First-principles data

Calculations on the reaction O-AlMe(OiPr)* + OH → O-Al(OH)(OiPr)* + Me (ligand's substitution by a radical; following O-H* + AlMe2(OiPr) → O-AlMe(OiPr)* + CH4; the grafted Al is bonded to one O and one OH of the surface) on silanol-terminated SiO2(101) in the α-cristobalite structure, αOH = 4.9 OH/nm² (single silanols only) (1.63 nm² surface cell) with r2SCAN+rVV10 (remark: the saddle may be that of another motion) yield a d(Al–O) at the TS (bond formed) of 1.71 Å, a d(Al–C) at the TS (bond cleaved) of 2.47 Å and a lower bound on the size of the imaginary frequency along the reaction coordinate at the TS of 66 1/cm.